First-principles data

r2SCAN+D3(BJ) run on InGa7Te3Se5 (P3m1), Sn_Ga (site 3 of 7), 1 of 21 replaced finished: energy of substitution = 1.5 eV
DFT (r2SCAN) run on A15 Nb3Au, Rh_Au, 1 of 8 replaced finished: lattice parameter a = 5.209 angstrom, avg. dopant–NN distance (12 neighbors) = 2.881 angstrom, volumetric strain based on volume per atom = -0.468 %
hybrid DFT (HSE06) run on Hf4Ru3Ir (I4/mmm) finished: density of electronic states g(E) within roughly 0.2 eV on either side of the Fermi level = 0.391 states/eV per atom
DFT-PBEsol run on In3AlP2As2 (P3m1), P_Al^{0}, periodic cell with 32 atoms finished: theoretical electronic gap between occupied and empty levels = 0.000 eV
DFT (LDA) run on potassium nitrite (P21/c), (010) slab, 14.3 Å thick film (remark: doubtful: it includes the strain energy of another functional's geometry) finished: specific surface energy = 0.3 J m⁻²
r2SCAN+SOC run on LuB2C (Pbam), Va_Lu^{0}, periodic cell with 32 atoms finished: density of electronic states g(E) within roughly 0.4 eV on either side of the Fermi level = 0.164 states/eV per atom
DFT (LDA) run on NaTaN2 (I-42d), (110) surface, 15.0 Å film finished: CBM depth below vacuum = 3.3 eV
MVS run on In2Sb2Se3Te3 (C2/m) finished: density of electronic states g(E) within roughly 0.2 eV on either side of the Fermi level = 0.191 states/eV per atom
DFT (LDA) run on tetragonal Rb₃MgH₅ (I4/mcm), K substituting for Rb (8-fold site), 1/12 substitution (remark: doubtful: it includes the strain energy of another functional's geometry) finished: energy of substitution = 0.0 eV
rVV10 run on Hf2VS4Se2 (C2/m), atomically thin sheet, 2L finished: density of electronic states g(E) within roughly 0.2 eV on either side of the Fermi level = 0.475 states/eV per atom, spin polarization near the Fermi level = 89.95 %, largest local magnetic moment (spin contribution) = 1.106 Bohr magnetons
DFT-PBEsol run on Ga4AlP5 (R3m) finished: bulk elastic modulus = 86 GPa
DFT (r2SCAN) run on BaSrAl2 (Cmcm) (remark: doubtful: it includes the strain energy of another functional's geometry) finished: formation energy from the elements = -0.2 eV/atom